Calculated properties

## H3PO4-induced splitting of WO2(OH)-OWO2OH (WO3 model cluster) at its W–O bond under aqueous conditions, 1 further explicit water, [etchant] = 1 M, path with the metal binding the incoming group first
ωB97M-V/C-PCM//B3LYP-D4 results
remark: this method missed its lab check; includes the metal's uptake of water; the metal may hold too few waters; forms with a further bridge, which can be much lower, were left out
G(product complex) − G(separated reactants) at 25 °C: -0.5 kJ/mol

## rupture of the Si–Si bond in SiHF2-SiH3 (a cluster representing silicon) by hydrolysis in aqueous medium with NH3 as promoter, associative attack at 1 molar etchant, with 3 more water molecules included explicitly
ωB97M-V/C-PCM//B3LYP-D4 results
remark: this method missed its lab check
G(product complex) − G(separated reactants) at 25 °C: -137.7 kJ/mol

## reaction SiF3-OHf(OH)3 + H3PO4 (aqueous Si–O cleavage, Hf silicate cluster model), associative attack at 1 molar etchant, with 3 more water molecules included explicitly
LC-ωPBE-D3(BJ)/SMD//B3LYP-D4 results
remark: this method missed its lab check; includes the metal's uptake of water; the metal may hold too few waters; forms with a further bridge, which can be much lower, were left out
G(product complex) − G(separated reactants) at 25 °C: -41.3 kJ/mol

## cleavage of the Sc–N bond by aqueous OH⁻ in the Sc(OH)2(H2O)-NHSc(OH)2(H2O) cluster model of ScN, 3 additional explicit water molecules, 1 M etchant, hydrolysis
ωB97M-V/SMD//B3LYP-D4 results
remark: this method missed its lab check; includes the metal's uptake of water; the metal may hold too few waters; forms with a further bridge, which can be much lower, were left out
G(product complex) − G(separated reactants) at 25 °C: -150.2 kJ/mol

## aqueous cleavage of the Si-N bond of Si(SiH3)2(NH2)-NHSiH3 (a cluster model of silicon-rich nitride) by water, in neat water with 3 additional explicit waters, associative route
ωB97M-V/C-PCM//B3LYP-D4 results
remark: this method missed its lab check
G(product complex) − G(separated reactants) at 25 °C: -17.7 kJ/mol

## the aqueous cleavage of the Si-Ge bond of SiH2(GeH3)-GeH3 (a cluster model of SiGe) by OH⁻, 1 further explicit water, etchant at 1 mol/L, associative path
LC-ωPBE-D3(BJ)/SMD//B3LYP-D4 results
remark: this method missed its lab check; with so few waters the separated reactants lie too high, so the etchant seems too reactive
G(product complex) − G(separated reactants) at 25 °C: -59.8 kJ/mol

## the aqueous cleavage of the Si-N bond of Si(NHSiH3)(NH2)2-NHSiH3 (a cluster model of silicon nitride) by two HF, 3 further explicit waters, etchant at 1 mol/L, its parts already together, associative path
ωB97M-V/C-PCM//B3LYP-D4 results
remark: this method missed its lab check
G(product complex) − G(separated reactants) at 25 °C: -124.8 kJ/mol

## aqueous oxidation of the Si-Si bond of SiH2(NH2)-SiH3 (a cluster model of silicon-rich nitride) by HO2⁻, reactants plus 3 explicit H2O, etchant conc. 1 M, multistep oxidative route
LC-ωPBE-D3(BJ)/SMD//B3LYP-D4 results
remark: this method missed its lab check
G(product complex) − G(separated reactants) at 25 °C: -518.6 kJ/mol

## Si–N bond rupture upon H3PO4 attack on the silicon nitride model compound SiF3-N(SiH3)2 in aqueous media, 1 extra explicit H2O, 1 M etchant, associative mechanism
ωB97M-V/C-PCM//B3LYP-D4 results
remark: this method missed its lab check
G(product complex) − G(separated reactants) at 25 °C: -18.8 kJ/mol

## aqueous Si-Si bond cleavage of Si(OH)2-Si by water with NH3 assisting, ten-atom silicon cage capped with H, edge site, as on the (100) face (cluster model), associative attack at 1 molar etchant, with 3 more water molecules included explicitly
PBE0-D3(BJ)/SMD//B3LYP-D4 results
remark: this method missed its lab check
G(product complex) − G(separated reactants) at 25 °C: -56.5 kJ/mol

## hydrolysis of the Sn-O bond of Sn(OH)3-OSi(OH)3 under acidic conditions with H3O⁺ in aqueous solution (cluster model of a silicate of Sn), 3 additional explicit water molecules, 1 M etchant, hydrolysis
PBE0-D3(BJ)/SMD//B3LYP-D4 results
remark: this method missed its lab check; includes the metal's uptake of water; the metal may hold too few waters; forms with a further bridge, which can be much lower, were left out
G(product complex) − G(separated reactants) at 25 °C: -16.8 kJ/mol

## the aqueous cleavage of the Zr-O bond of Zr(OH)3-OZr(OH)3 (a cluster model of ZrO2) by F⁻, 1 further explicit water, etchant at 1 mol/L, a path on which the metal first binds the new group
PBE0-D3(BJ)/SMD//B3LYP-D4 results
remark: this method missed its lab check; includes the metal's uptake of water; the metal may hold too few waters; with so few waters the separated reactants lie too high, so the etchant seems too reactive; forms with a further bridge, which can be much lower, were left out
G(product complex) − G(separated reactants) at 25 °C: -35.6 kJ/mol

## HF-induced splitting of In(OH)2(H2O)-AsH2 (InAs model cluster) at its In–As bond under aqueous conditions, 1 further explicit water, [etchant] = 1 M, path with the metal binding the incoming group first
ωB97M-V/C-PCM//B3LYP-D4 results
remark: this method missed its lab check; includes the metal's uptake of water; the metal may hold too few waters
G(product complex) − G(separated reactants) at 25 °C: 25.2 kJ/mol

## the aqueous cleavage of the B-O bond of B(OH)2-OSi(OH)3 (a cluster model of borosilicate glass) by water (helped by H3PO4), 3 further explicit waters, etchant at 1 mol/L, associative path
ωB97M-V/SMD//B3LYP-D4 results
remark: this method missed its lab check
G(product complex) − G(separated reactants) at 25 °C: 21.1 kJ/mol

## the aqueous cleavage of the Ge-Ge bond of Ge(OH)3-GeH3 (a cluster model of germanium) by F⁻ with NH4⁺, 3 further explicit waters, etchant at 1 mol/L, its parts already together, associative path
ωB97M-V/C-PCM//B3LYP-D4 results
remark: this method missed its lab check
G(product complex) − G(separated reactants) at 25 °C: 38.1 kJ/mol

## aqueous cleavage of the Ge-O bond of Ge(GeH3)(OH)2-OGeH3 (a cluster model of germanium's native oxide) by HF with H3O⁺, associative route in 1 M pre-associated etchant with 3 extra explicit solvent waters
LC-ωPBE-D3(BJ)/SMD//B3LYP-D4 results
remark: this method missed its lab check
G(product complex) − G(separated reactants) at 25 °C: 0.9 kJ/mol

## the aqueous cleavage of the Si-F bond of Si(OH)3-F by water (helped by F⁻), 3 further explicit waters, etchant at 1 mol/L, associative path
r2SCAN-D4/SMD//B3LYP-D4 results
remark: this method missed its lab check
G(product complex) − G(separated reactants) at 25 °C: -2.9 kJ/mol

## the aqueous cleavage of the Si-O bond of Si(CH3)(OCH3)(CH2OC(O)(C(CH3)(=CH2)))-OCH3 by acid hydrolysis with H3O⁺, 3 further explicit waters, etchant at 1 mol/L, associative path
LC-ωPBE-D3(BJ)/SMD//B3LYP-D4 results
remark: this method missed its lab check
G(product complex) − G(separated reactants) at 25 °C: 22.6 kJ/mol

## the aqueous cleavage of the Si-O bond of SiF3-OSi(OH)3 (a cluster model of SiO2) by HF2⁻, no further explicit waters, etchant at 1 mol/L, associative path
DLPNO-CCSD(T)/CBS//B3LYP-D4 plus ωB97M-V/SMD solvation results
remark: this method missed its lab check; with so few waters the separated reactants lie too high, so the etchant seems too reactive
G(product complex) − G(separated reactants) at 25 °C: -55.1 kJ/mol

## cleavage of the Sc–O bond by aqueous OH⁻ in the Sc(OH)2(H2O)-OSc(OH)2(H2O) cluster model of Sc2O3, 3 additional explicit water molecules, 1 M etchant, hydrolysis
ωB97M-V/SMD//B3LYP-D4 results
remark: this method missed its lab check; includes the metal's uptake of water; the metal may hold too few waters; forms with a further bridge, which can be much lower, were left out
G(product complex) − G(separated reactants) at 25 °C: -68.4 kJ/mol

## aqueous cleavage of the Si-O bond of Si(OH)2-O in the ring Si(OH)2O(SiH2O)3 (a cluster model of SiO2) by HF with HCl, associative route in 1 M pre-associated etchant with 3 extra explicit solvent waters
LC-ωPBE-D3(BJ)/SMD//B3LYP-D4 results
remark: this method missed its lab check
G(product complex) − G(separated reactants) at 25 °C: 12.7 kJ/mol

## cleavage of the W–O bond by aqueous OH⁻ in the WO2(OH)-OWO2OH cluster model of WO3, 3 additional explicit water molecules, 1 M etchant, hydrolysis
ωB97M-V/C-PCM//B3LYP-D4 results
remark: this method missed its lab check; includes the metal's uptake of water; the metal may hold too few waters; forms with a further bridge, which can be much lower, were left out
G(product complex) − G(separated reactants) at 25 °C: -130.2 kJ/mol

## Al-N bond-breaking step in wet etching of AlN (modeled by the Al(OH)2(H2O)-NHAl(OH)2(H2O) cluster) by liquid water, neat H₂O, hydrolytic route, 3 added explicit H₂O
DLPNO-CCSD(T)/CBS//B3LYP-D4 plus ωB97M-V/SMD solvation results
remark: this method missed its lab check; includes the metal's uptake of water; the metal may hold too few waters; forms with a further bridge, which can be much lower, were left out
G(product complex) − G(separated reactants) at 25 °C: -50.3 kJ/mol

## NH3-induced splitting of Al(OH)2(H2O)-OAl(OH)2(H2O) (Al2O3 model cluster) at its Al–O bond under aqueous conditions, 3 additional explicit H₂O, etchant at 1 mol L⁻¹, path starting with binding of the new group at the metal center
ωB97M-V/C-PCM//B3LYP-D4 results
remark: this method missed its lab check; includes the metal's uptake of water; the metal may hold too few waters; forms with a further bridge, which can be much lower, were left out
G(product complex) − G(separated reactants) at 25 °C: -14.2 kJ/mol